Calculated properties

an isolated pair of neutral Ta and Tl atoms, lowest electronic state found by scalar-relativistic r²SCAN → HOMO level at 1 Å separation -4.42 eV, HOMO level at 1.1 Å separation -4.76 eV, HOMO level at 1.2 Å separation -4.45 eV, HOMO level at 1.3 Å separation -4.17 eV, HOMO level at 1.4 Å separation -3.97 eV, HOMO level at 1.5 Å separation -3.86 eV
isolated neutral Na–Sn atom pair, lowest-energy electronic state found by scalar-relativistic r²SCAN → HOMO level at 1.2 Å separation -4.14 eV, HOMO level at 1.3 Å separation -4.11 eV, HOMO level at 1.4 Å separation -4.08 eV, HOMO level at 1.5 Å separation -4.06 eV, HOMO level at 1.6 Å separation -4.06 eV, HOMO level at 1.8 Å separation -4.10 eV
isolated neutral He–Al atom pair, lowest-energy electronic state found by scalar-relativistic r²SCAN → HOMO level at 0.25 Å separation -6.04 eV, HOMO level at 0.3 Å separation -5.99 eV, HOMO level at 0.35 Å separation -5.86 eV, HOMO level at 0.4 Å separation -5.59 eV, HOMO level at 0.45 Å separation -4.82 eV, HOMO level at 0.5 Å separation -4.49 eV
an isolated pair of neutral Cu and Cs atoms, lowest electronic state found by scalar-relativistic r²SCAN → HOMO level at 2.4 Å separation -3.39 eV
isolated neutral K–Rb atom pair, lowest-energy electronic state found by scalar-relativistic r²SCAN → HOMO level at 0.6 Å separation -5.43 eV, HOMO level at 0.7 Å separation -4.35 eV, HOMO level at 0.8 Å separation -2.94 eV, HOMO level at 0.9 Å separation -2.07 eV, HOMO level at 1 Å separation -2.99 eV, HOMO level at 1.1 Å separation -2.75 eV
an isolated pair of neutral As and Lu atoms, lowest electronic state found by scalar-relativistic r²SCAN → HOMO level at 0.35 Å separation -5.05 eV, HOMO level at 0.4 Å separation -6.57 eV, HOMO level at 0.45 Å separation -6.92 eV, HOMO level at 0.5 Å separation -6.12 eV, HOMO level at 0.6 Å separation -5.03 eV, HOMO level at 0.7 Å separation -5.10 eV
isolated neutral Be–Ne atom pair, lowest-energy electronic state found by scalar-relativistic r²SCAN → HOMO level at 1.2 Å separation -4.45 eV, HOMO level at 1.3 Å separation -4.48 eV, HOMO level at 1.4 Å separation -4.54 eV, HOMO level at 1.5 Å separation -4.62 eV, HOMO level at 1.6 Å separation -4.72 eV, HOMO level at 1.8 Å separation -4.93 eV
isolated neutral Fe–Re atom pair, lowest-energy electronic state found by scalar-relativistic r²SCAN → HOMO level at 0.3 Å separation -5.59 eV, HOMO level at 0.35 Å separation -7.28 eV, HOMO level at 0.4 Å separation -4.89 eV, HOMO level at 0.45 Å separation -4.56 eV, HOMO level at 0.5 Å separation -4.18 eV, HOMO level at 0.6 Å separation -3.73 eV
an isolated pair of neutral V and Ta atoms, lowest electronic state found by scalar-relativistic r²SCAN → HOMO level at 1.3 Å separation -2.93 eV, HOMO level at 1.4 Å separation -2.56 eV, HOMO level at 1.5 Å separation -3.58 eV, HOMO level at 1.6 Å separation -3.39 eV, HOMO level at 1.8 Å separation -3.90 eV, HOMO level at 2 Å separation -3.66 eV
an isolated pair of neutral Kr and Sr atoms, lowest electronic state found by scalar-relativistic r²SCAN → HOMO level at 1.3 Å separation -2.61 eV, HOMO level at 1.4 Å separation -3.59 eV, HOMO level at 1.5 Å separation -3.35 eV, HOMO level at 1.6 Å separation -3.19 eV, HOMO level at 1.8 Å separation -3.06 eV, HOMO level at 2 Å separation -3.05 eV
isolated neutral Cu–Sb atom pair, lowest-energy electronic state found by scalar-relativistic r²SCAN → HOMO level at 0.7 Å separation -7.25 eV, HOMO level at 0.8 Å separation -7.24 eV, HOMO level at 0.9 Å separation -6.73 eV, HOMO level at 1 Å separation -5.78 eV, HOMO level at 1.1 Å separation -5.55 eV, HOMO level at 1.2 Å separation -5.19 eV
isolated neutral Cs–W atom pair, lowest-energy electronic state found by scalar-relativistic r²SCAN → HOMO level at 1.5 Å separation -3.62 eV, HOMO level at 1.6 Å separation -3.13 eV, HOMO level at 1.8 Å separation -3.02 eV, HOMO level at 2 Å separation -3.17 eV, HOMO level at 2.2 Å separation -3.51 eV, HOMO level at 2.4 Å separation -3.22 eV
isolated neutral Ga–Pt atom pair, lowest-energy electronic state found by scalar-relativistic r²SCAN → HOMO level at 0.8 Å separation -3.85 eV, HOMO level at 0.9 Å separation -4.16 eV, HOMO level at 1 Å separation -4.16 eV, HOMO level at 1.1 Å separation -3.51 eV, HOMO level at 1.2 Å separation -4.30 eV, HOMO level at 1.3 Å separation -4.56 eV
isolated neutral Ar–W atom pair, lowest-energy electronic state found by scalar-relativistic r²SCAN → HOMO level at 1.3 Å separation -4.28 eV, HOMO level at 1.4 Å separation -4.21 eV, HOMO level at 1.5 Å separation -4.22 eV, HOMO level at 1.6 Å separation -4.23 eV, HOMO level at 1.8 Å separation -3.89 eV, HOMO level at 2 Å separation -3.77 eV
isolated neutral Sc–Au atom pair, lowest-energy electronic state found by scalar-relativistic r²SCAN → HOMO level at 2.2 Å separation -3.14 eV
isolated neutral I–Ir atom pair, lowest-energy electronic state found by scalar-relativistic r²SCAN → HOMO level at 1.5 Å separation -5.25 eV, HOMO level at 1.6 Å separation -5.27 eV, HOMO level at 1.8 Å separation -5.10 eV, HOMO level at 2 Å separation -4.82 eV, HOMO level at 2.2 Å separation -5.12 eV
isolated neutral Zn–Sb atom pair, lowest-energy electronic state found by scalar-relativistic r²SCAN → HOMO level at 2.2 Å separation -4.54 eV, HOMO level at 2.4 Å separation -4.46 eV, HOMO level at 2.6 Å separation -4.63 eV
an isolated pair of neutral Li and B atoms, lowest electronic state found by scalar-relativistic r²SCAN → HOMO level at 0.6 Å separation -6.41 eV, HOMO level at 0.7 Å separation -6.20 eV, HOMO level at 0.8 Å separation -6.14 eV, HOMO level at 0.9 Å separation -6.22 eV, HOMO level at 1 Å separation -5.97 eV, HOMO level at 1.1 Å separation -5.46 eV
isolated neutral Fe–I atom pair, lowest-energy electronic state found by scalar-relativistic r²SCAN → HOMO level at 0.3 Å separation -3.15 eV, HOMO level at 0.35 Å separation -4.62 eV, HOMO level at 0.4 Å separation -5.77 eV, HOMO level at 0.45 Å separation -6.88 eV, HOMO level at 0.5 Å separation -6.02 eV, HOMO level at 0.6 Å separation -5.83 eV
isolated neutral Ca–Ru atom pair, lowest-energy electronic state found by scalar-relativistic r²SCAN → HOMO level at 0.25 Å separation -5.59 eV, HOMO level at 0.3 Å separation -5.26 eV, HOMO level at 0.35 Å separation -5.23 eV, HOMO level at 0.4 Å separation -5.79 eV, HOMO level at 0.45 Å separation -4.48 eV, HOMO level at 0.5 Å separation -3.59 eV
an isolated pair of neutral Cs and Au atoms, lowest electronic state found by scalar-relativistic r²SCAN → HOMO level at 0.9 Å separation -3.07 eV, HOMO level at 1 Å separation -3.15 eV, HOMO level at 1.1 Å separation -3.19 eV, HOMO level at 1.2 Å separation -3.20 eV, HOMO level at 1.3 Å separation -3.21 eV, HOMO level at 1.4 Å separation -3.22 eV
isolated neutral Tc–Rh atom pair, lowest-energy electronic state found by scalar-relativistic r²SCAN → HOMO level at 0.3 Å separation -5.03 eV, HOMO level at 0.35 Å separation -3.94 eV, HOMO level at 0.4 Å separation -4.08 eV, HOMO level at 0.45 Å separation -4.06 eV, HOMO level at 0.5 Å separation -4.87 eV, HOMO level at 0.6 Å separation -4.08 eV
isolated neutral P–Rb atom pair, lowest-energy electronic state found by scalar-relativistic r²SCAN → HOMO level at 1.8 Å separation -3.97 eV, HOMO level at 2 Å separation -3.84 eV, HOMO level at 2.2 Å separation -3.51 eV, HOMO level at 2.4 Å separation -3.22 eV, HOMO level at 2.6 Å separation -2.99 eV
isolated neutral Rb–Os atom pair, lowest-energy electronic state found by scalar-relativistic r²SCAN → HOMO level at 2.4 Å separation -3.76 eV, HOMO level at 2.6 Å separation -3.38 eV
an isolated pair of neutral La and Ir atoms, lowest electronic state found by scalar-relativistic r²SCAN → HOMO level at 1.5 Å separation -3.13 eV, HOMO level at 1.6 Å separation -3.19 eV, HOMO level at 1.8 Å separation -3.43 eV, HOMO level at 2 Å separation -3.77 eV
isolated neutral Mg–Al atom pair, lowest-energy electronic state found by scalar-relativistic r²SCAN → HOMO level at 2.4 Å separation -3.81 eV, HOMO level at 2.6 Å separation -3.63 eV
an isolated pair of neutral Ne and Ni atoms, lowest electronic state found by scalar-relativistic r²SCAN → HOMO level at 1.6 Å separation -4.45 eV, HOMO level at 1.8 Å separation -4.62 eV, HOMO level at 2 Å separation -4.59 eV, HOMO level at 2.2 Å separation -4.64 eV, HOMO level at 2.4 Å separation -4.72 eV, HOMO level at 2.6 Å separation -4.80 eV
an isolated pair of neutral Rh and Hf atoms, lowest electronic state found by scalar-relativistic r²SCAN → HOMO level at 0.8 Å separation -3.59 eV, HOMO level at 0.9 Å separation -3.65 eV, HOMO level at 1 Å separation -3.52 eV, HOMO level at 1.1 Å separation -3.42 eV, HOMO level at 1.2 Å separation -3.32 eV, HOMO level at 1.3 Å separation -3.37 eV
isolated neutral Mg–V atom pair, lowest-energy electronic state found by scalar-relativistic r²SCAN → HOMO level at 1 Å separation -3.05 eV, HOMO level at 1.1 Å separation -3.12 eV, HOMO level at 1.2 Å separation -3.05 eV, HOMO level at 1.3 Å separation -3.06 eV, HOMO level at 1.4 Å separation -3.10 eV, HOMO level at 1.5 Å separation -3.37 eV
isolated neutral H–Cs atom pair, lowest-energy electronic state found by scalar-relativistic r²SCAN → HOMO level at 0.25 Å separation -2.60 eV, HOMO level at 0.3 Å separation -2.37 eV, HOMO level at 0.35 Å separation -2.37 eV, HOMO level at 0.4 Å separation -2.23 eV, HOMO level at 0.45 Å separation -2.83 eV, HOMO level at 0.5 Å separation -2.96 eV
isolated neutral Mo–Cd atom pair, lowest-energy electronic state found by scalar-relativistic r²SCAN → HOMO level at 2.4 Å separation -4.08 eV, HOMO level at 2.6 Å separation -4.18 eV, HOMO level at 2.8 Å separation -4.28 eV
isolated neutral Co–As atom pair, lowest-energy electronic state found by scalar-relativistic r²SCAN → HOMO level at 1.2 Å separation -4.18 eV, HOMO level at 1.3 Å separation -4.64 eV, HOMO level at 1.4 Å separation -4.80 eV, HOMO level at 1.5 Å separation -4.67 eV, HOMO level at 1.6 Å separation -4.86 eV, HOMO level at 1.8 Å separation -4.90 eV